[r²SCAN] monoclinic Ba5LaO6(001) surface (No. 12), outermost layer a half layer of Ba, subsurface 3 O: Ba surface-atom displacement along the outward normal, referenced to the slab center = -0.12 Å
[r²SCAN] orthorhombic Y3Cu2(010) surface (No. 65), outermost layer a half layer of Y, subsurface Y and Cu: Y surface-atom displacement along the outward normal, referenced to the slab center = -0.16 Å
[r²SCAN] cubic Mg13Al14(211) surface (No. 229), outermost layer MgAl (out of MgAl3), subsurface Al, Mg2Al2, 2 Al (out of MgAl3) and 2 Mg: Al surface-atom displacement along the outward normal, referenced to the slab center = -0.09 Å, Mg surface-atom displacement along the outward normal, referenced to the slab center = 0.12 Å
[r²SCAN] chalcopyrite copper indium sulfide(110) surface, outermost layer S, subsurface CuIn: S surface-atom displacement along the outward normal, referenced to the slab center = -0.02 Å
[r²SCAN] monoclinic Gd2CoGe2(20-1) surface (No. 12), outermost layer Gd, subsurface GdGe: Gd surface-atom displacement along the outward normal, referenced to the slab center = -0.11 Å
[r²SCAN] Al2SiO4F2 (Pnma), (100) surface, ending in half a plane of O2F4 over 2 Al: O surface-atom displacement along the outward normal, referenced to the slab center = -0.26 Å, F surface-atom displacement along the outward normal, referenced to the slab center = 0.33 Å
[r²SCAN] beta-silver aluminate(010) surface, outermost layer O, subsurface AgAl: O surface-atom displacement along the outward normal, referenced to the slab center = 0.17 Å
[r2SCAN+rVV10] rhombohedral Sn5Te6(01-12) surface (No. 166), outermost layer Sn, subsurface Te, Te, Te, Sn, Sn and Sn: Sn surface-atom displacement along the outward normal, referenced to the slab center = -0.17 Å
[r²SCAN] orthorhombic Y3Si4(100) surface (No. 63), outermost layer Y3Si4, subsurface Y3Si4: Y surface-atom displacement along the outward normal, referenced to the slab center = -0.09 Å
[r²SCAN] SrPt2 (Fd-3m), (110) surface, ending in half a plane of Pt over SrPt: Pt surface-atom displacement along the outward normal, referenced to the slab center = -0.23 Å
[r2SCAN+rVV10] stannite Cu2ZnSiTe4(110) surface, outermost layer a half layer of Cu2Te2, subsurface ZnSiTe2: Te surface-atom displacement along the outward normal, referenced to the slab center = 0.21 Å, Cu surface-atom displacement along the outward normal, referenced to the slab center = -0.62 Å
[r²SCAN] RhSbO4 (I41md), (110) surface, ending in 2 O over RhSb: O surface-atom displacement along the outward normal, referenced to the slab center = 0.04 Å
[r²SCAN] monoclinic MgSn2F6(001) surface (No. 14), outermost layer Sn, subsurface F: Sn surface-atom displacement along the outward normal, referenced to the slab center = -0.48 Å
[r²SCAN] tetragonal MgAl2SiN4(102) surface (No. 121), outermost layer 2 N, subsurface MgAl2Si: N surface-atom displacement along the outward normal, referenced to the slab center = 0.00 Å
[r²SCAN] cubic TiW(100) surface (No. 227), outermost layer TiW, subsurface TiW: Ti surface-atom displacement along the outward normal, referenced to the slab center = -0.06 Å, W surface-atom displacement along the outward normal, referenced to the slab center = -0.30 Å
[r²SCAN] YAlO3 (Pnma), (001) surface, ending in 2 O over O: O surface-atom displacement along the outward normal, referenced to the slab center = -0.18 Å